Computed values

Formula  Space group  Functional  Energy of formation [eV per atom]
Ag$_3$AuIr$_4$S$_8$O$_{32}$  C2/m  DFT-HSE06  -1.02
Fe$_2$Ca$_{11}$N$_{10}$  Cm  DFT-r2SCAN  -0.89
Ga$_3$Cu$_5$Sc$_2$  R$\bar{3}$m  DFT-r2SCAN  -0.35
MoNa$_3$O$_4$  Pmn2$_1$  r2SCAN+U+rVV10  -1.94
Ga8Sb7As  F-43m  r2SCAN+rVV10  -0.22
Sn$_2$Cd$_2$As$_3$P  C2  r2SCAN+rVV10  -0.17
RuTi$_3$O$_8$  Immm  r2SCAN+rVV10  -2.82
AuRh$_{36}$Ni$_{23}$La$_{12}$  P$\bar{6}$m2  DFT-r2SCAN  -0.36
Ti$_2$CoS$_4$  C2/m  DFT-r2SCAN  -1.34
Sn$_3$Co  I4$_1$/acd  DFT-r2SCAN  0.09
Mn$_3$CrP$_4$O$_{16}$  Pm  r2SCAN+U  -2.35
ZnNi$_2$Tb$_2$  Immm  DFT-PBEsol  -0.46
AlPdTb  P$\bar{6}$2m  DFT-r2SCAN  -0.92
Y$_5$Si$_3$  P6$_3$/mcm  r2SCAN+rVV10  -0.80
CoTiSi  Pnma  DFT-r2SCAN  -0.76
Sn$_2$PbTe$_3$  P$\bar{3}$m1  r2SCAN+rVV10  -0.35